{"compound": "amorphous Si37Ta34Hf29 oxide", "method": "r²SCAN+rVV10", "remark": "a learned potential made the glass", "optical dielectric constant": 3.22, "static relative permittivity": 9.30}